formula	case	functional	remark	shortest bond length Si-Si [Å]	longest bond length Si-Si [Å]	bond length Si-C (to the adsorbate) [Å]
p(2×2) asymmetric-dimer reconstruction of clean Si(100)	surface Si atom (bonded to 3 Si, and to C of the adsorbate; 0.3 Å below the adsorbate-free surface's top heavy atom) beside reacted BMe3 (split into C2H6B (on Si) and CH3 (on Si)), coverage 0.85 per nm²	r2SCAN+rVV10	other products may be lower	2.36	2.43	1.89